{"compound": "α-Al2O3", "space_group": "R-3c", "system": "Ga–Ga complex (Ga_Al–Ga_Al), charge -1, spin 1/2, about C1 symmetry, nucleus: O with 3 Al at 1.81 to 1.93 Å, 2.27 Å from the atom with the most spin", "method": "r²SCAN on HSE06 geometries", "remark": "this charge is never the stable one", "¹⁷O quadrupole coupling constant [MHz]": 2.22, "spin-up minus spin-down electron count in the atom's Voronoi cell [electrons]": 0.041}